CaAlSbO [P63mc] / PBEsol / bulk modulus B0: 57 GPa
hexagonal SrLi2Al3 [P6/mmm] / PET-MAD-S 1.6 (machine-learned potential) / cell volume per atom: 21 Å^3/atom
trigonal HfPd2P2 [P-3m1] / PET-OMat-S (machine-learned potential) / formation energy per atom: -0.8 eV/atom
hexagonal SnSTe [P6_3mc], +2% uniaxial strain parallel to [1-100] / LDA (remark: doubtful: it relaxed to a cell whose proportions differ from the given one's by over 8%) / strain energy Es: 1.583 meV/atom / uniaxial tensile stress (negative in compression): 1.033 GPa
trigonal GaAl2BAs4 [P3m1] / PBEsol (remark: without LO-TO splitting) / ω_max(Γ): 607 cm-1
tetragonal CaPd2Zn2 [I4/mmm] / HSE12s / cell volume per atom: 19 Å^3/atom
tetragonal Ir2Ni2GeSi [P4mm] / optB88-vdW / DOS near EF (about ±0.2 eV): 0.855 states/eV per atom
monoclinic Ti3Se2S4 [C2/m], pressure: 1 GPa / rVV10 / cell volume per atom: 20 Å^3/atom